HSE06-D3(BJ)//r2SCAN+rVV10 gives the reaction O-H* + SiH3(NSi2H6) → O-SiH3* + disilazane (first ligand exchange) on α-cristobalite SiO2(101) with 4.9 single silanols per nm² (1.63 nm² cell) (remark: r2SCAN+rVV10 missed its lab check on barriers) an activation barrier (from the adsorbed state) of 0.87 eV, a transition-state energy (relative to the separated reactants) of 0.22 eV, a reverse barrier (from the adsorbed products) of 1.26 eV and an overall barrier (largest rise from any state to a later one, desorption included) of 0.87 eV.